DFT results

Crystal & Space group & Case & Theory & Result \\
\hline
monoclinic ordered Sn0.5Si3.5C & Cm & -1.6% biaxial strain in the (001) plane & MACE-MPA-0 (machine-learned potential) & volume 17 Å³ per atom \\
trigonal Mg6SSeTe4 & P3m1 & +2.25% shear strain between [0001] and [11-20] & SCAN0 & calculated smallest direct gap 3.627 eV \\
triclinic Zr3NbTa6Si8 & P1 & - & PBEsol & volume 16 Å³ per atom \\
SnGe4Si7 & Cm & -1% biaxial strain in the (010) plane & LDA & energy relative to the unstrained cell 2.563 meV/atom; mean in-plane stress, positive in tension -1.917 GPa \\